Computed values

When the (11-20) surface of RaPbTeO6 (P312) (8.3 Å thick) is calculated with r²SCAN, the ionization energy is 7.06 eV. We ran HSE on a neutral oxygen interstitial defect in Mg3Hf2TaN6 (C2/m) (pure-element reservoirs, 36-atom supercell) (remark: doubtful: it includes the strain energy of another functional's geometry) and found that its formation enthalpy is -0.17 eV.